When the gas-phase dissociation Ge(tBu)Cl3⁺ → GeCl3⁺ + tBu is calculated with ωB97M-V//ωB97X-D3(BJ) (remark: not checked against measurements), the energy of dissociation at 0 K is 2.17 eV.

We ran ωB97M-V//ωB97X-D3(BJ) on the gas-phase dissociation W(CO)4(SMe2)⁺ → W(CO)4⁺ + Me2S (remark: not checked against measurements; far from the other functionals) and found that its energy of dissociation at 0 K is 2.57 eV.

We ran ωB97M-V//ωB97X-D3(BJ) on CoBr⁺ → Br⁺ + Co (gas phase) (remark: not checked against measurements; the double hybrid and the other functionals disagree; includes a large, rough spin-orbit shift) and found that its energy of dissociation at 0 K is 6.64 eV.

We ran ωB97M-V//ωB97X-D3(BJ) on the gas-phase dissociation IrS3⁺ (rearranged) → IrS2⁺ (rearranged) + S (remark: not checked against measurements; unsure, as CCSD(T) disagrees; spin-contaminated; lacks the spin-orbit correction; a ground state's spin is unsure) and found that its energy of dissociation at 0 K is 3.52 eV.